We ran HSE06 (partly with r2SCAN force constants) + T-matrix and Boltzmann transport on Zn on Si's site in beta-Si3N4 (space group P63/m) (neutral, 2 unpaired electrons, 1e20 defects/cm³) (remark: the same calculation in r2SCAN missed its lab check; leaves out scattering by the defect's spin or reorientation; this method makes the pure crystal's conductivity far too high; the force constants are rough) and found that its mean defect scattering rate of 2 THz phonons is 3.6 ns⁻¹, its mean defect scattering rate of 3 THz phonons is 77 ns⁻¹, its mean defect scattering rate of 4 THz phonons is 310 ns⁻¹, its mean defect scattering rate of 6 THz phonons is 210 ns⁻¹, its mean defect scattering rate of 8 THz phonons is 200 ns⁻¹ and its mean defect scattering rate of 12 THz phonons is 170 ns⁻¹. We ran r2SCAN + T-matrix and Boltzmann transport on Mg incorporated on the In sublattice (Mg_In) in ZnInGaO4 (space group R3m) (ordered approximant, net defect charge +1 e, 1×10²⁶ defects/m³, e-ph scattering omitted) (remark: this method missed its lab check on dopants that give free carriers; the defect's scattering is probably a little low; the real, disordered material conducts heat much less well) and found that its mean defect scattering rate of 0.5 THz phonons is 0.068 ns⁻¹ and its mean defect scattering rate of 1 THz phonons is 1.2 ns⁻¹. When Ag incorporated on the Al sublattice (Ag_Al) in AlN (charge state +1, 3 unpaired electrons, free-carrier scattering neglected, defect concentration 1 × 10²⁰ cm⁻³) is calculated with HSE06 (partly with r2SCAN force constants) + T-matrix and Boltzmann transport (remark: the same calculation in r2SCAN missed its lab check on dopants that give free carriers; the defect's scattering is probably a little low; leaves out scattering by the defect's spin or reorientation; from a small supercell, whose images affect the defect strongly), the mean defect scattering rate of 2 THz phonons is 4.1 ns⁻¹, the mean defect scattering rate of 3 THz phonons is 230 ns⁻¹, the mean defect scattering rate of 4 THz phonons is 180 ns⁻¹, the mean defect scattering rate of 6 THz phonons is 64 ns⁻¹, the mean defect scattering rate of 8 THz phonons is 110 ns⁻¹ and the mean defect scattering rate of 12 THz phonons is 150 ns⁻¹. We ran PBEsol (partly with r2SCAN force constants) + T-matrix and Boltzmann transport on Si incorporated on the O sublattice (Si_O) in cubic In2O3 (q = +4, Si relaxed off-site to a vacancy–interstitial-like geometry, no electron–phonon scattering, defect density 1e20 cm⁻³) (remark: the same calculation in r2SCAN missed its lab check on dopants that give free carriers; the defect's scattering is probably a little low) and found that its mean defect scattering rate of 0.5 THz phonons is 1.7 ns⁻¹, its mean defect scattering rate of 1 THz phonons is 45 ns⁻¹, its mean defect scattering rate of 1.5 THz phonons is 310 ns⁻¹, its mean defect scattering rate of 2 THz phonons is 240 ns⁻¹, its mean defect scattering rate of 3 THz phonons is 200 ns⁻¹ and its mean defect scattering rate of 4 THz phonons is 170 ns⁻¹. When Co on Hf's site in monoclinic HfO2 (space group P21/c) (charge -2, 3 unpaired electrons, no free-carrier scattering, 1e20 defects/cm³) is calculated with r2SCAN + T-matrix and Boltzmann transport (remark: this method missed its lab check on dopants that give free carriers; the defect's scattering is probably a little low; leaves out scattering by the defect's spin or reorientation; the host's anharmonic force constants fit less well than usual), the mean defect scattering rate of 1.5 THz phonons is 4.2 ns⁻¹, the mean defect scattering rate of 2 THz phonons is 15 ns⁻¹, the mean defect scattering rate of 3 THz phonons is 48 ns⁻¹, the mean defect scattering rate of 4 THz phonons is 57 ns⁻¹, the mean defect scattering rate of 6 THz phonons is 48 ns⁻¹ and the mean defect scattering rate of 8 THz phonons is 78 ns⁻¹. When Cr incorporated on the Ga sublattice (Cr_Ga) in GaN (neutral charge state, spin moment 3 μ_B, defect density 1×10²⁰ cm⁻³) is calculated with PBEsol (partly with r2SCAN force constants) + T-matrix and Boltzmann transport (remark: the same calculation in r2SCAN missed its lab check; leaves out scattering by the defect's spin or reorientation; from a small supercell, whose images affect the defect strongly; the force constants are rough; sensitive to a small gap between the defect's levels), the mean defect scattering rate of 1 THz phonons is 0.79 ns⁻¹, the mean defect scattering rate of 1.5 THz phonons is 5.1 ns⁻¹, the mean defect scattering rate of 2 THz phonons is 24 ns⁻¹, the mean defect scattering rate of 3 THz phonons is 89 ns⁻¹, the mean defect scattering rate of 4 THz phonons is 50 ns⁻¹ and the mean defect scattering rate of 6 THz phonons is 24 ns⁻¹. We ran r2SCAN + T-matrix and Boltzmann transport on In incorporated on the Zn sublattice (In_Zn) in ZnTe (defects of charge +1 at 1 × 10²⁰ cm⁻³, no scattering by free electrons or holes) (remark: this method missed its lab check on dopants that give free carriers; the defect's scattering is probably a little low; the change in the bonds probably reaches beyond the atoms calculated) and found that its mean defect scattering rate of 0.5 THz phonons is 0.030 ns⁻¹, its mean defect scattering rate of 1 THz phonons is 1.0 ns⁻¹, its mean defect scattering rate of 1.5 THz phonons is 21 ns⁻¹ and its mean defect scattering rate of 2 THz phonons is 14 ns⁻¹.